{"formula": "Y4Mg", "sg": "I4/mmm, #139", "xc": "r²SCAN", "remark": "metallic, and in good metals electrons carry most of the heat", "bulk over shear modulus": 1.68, "longitudinal sound speed [km/s]": 4.24, "transverse sound speed [km/s]": 2.44, "mean sound speed [km/s]": 2.71, "Debye temperature [K]": 257, "minimum lattice thermal conductivity [W/(m K)]": 0.51}
{"formula": "Tutton's salt K2Fe(SO4)2·6H2O", "xc": "r2SCAN+U", "site moments (Fe) [μB]": 3.47}